Computed values

evGW0@r2SCAN run on PbZrO3 (Pbam), +3% biaxial strain in the (001) plane finished: calculated band gap = 3.87 eV